Computed values

Formula  System  Theory  Remark  Si 2p3/2 XPS peak position on a binding-energy scale zeroed at the adsorbate-free surface's vacuum level and calibrated with one measured line [eV]  ΔBE(Si 2p3/2) vs. the substrate peak [eV]
H–Si(100)(2×1) with one Si–H bond per dimer atom  surface Si atom (bonded to H and 2 Si, and to O of the adsorbate; 0.1 Å above the adsorbate-free surface's top heavy atom) beside reacted acetic acid (inserted into a surface Si-Si bond), coverage 0.85 × 10¹⁴ cm⁻²  PBEsol ΔSCF on r2SCAN+rVV10 geometries  other products may be lower  105.00  1.01